Within DFT-HSE06, N on O's site next to N on O's site in bixbyite In2O3 (space group Ia-3) (charge +3, spin 1/2, about C1 symmetry, nucleus: In with 5 O at 2.09 to 2.18 Å, 3.58 Å from the atom with the most spin) (remark: the isotropic part lacks core polarization) is found to have a smallest-magnitude principal value of the ¹¹⁵In hyperfine tensor of 7.79 MHz, an intermediate-magnitude principal value of the ¹¹⁵In hyperfine tensor of 8.13 MHz and an A(¹¹⁵In) principal value (largest in magnitude) of 13.2 MHz.